DFT results

| Crystal | Symmetry | Method | Remark | Result |
|---|---|---|---|---|
| ZnSiAsBi | R3m | PET-OMAD-S (machine-learned potential) | - | E<sub>f</sub> 0.06 eV per atom |
| ordered Ba<sub>0.25</sub>Sr<sub>0.25</sub>Ca<sub>0.5</sub>TiO<sub>3</sub> | I4/mmm, no. 139 | PBE | doubtful: the cell and its end members may not have kept one structure | energy relative to the composition-weighted average of BaCaTi<sub>2</sub>O<sub>6</sub> and SrCaTi<sub>2</sub>O<sub>6</sub> in their P4/mmm forms 1.971 meV atom⁻¹ |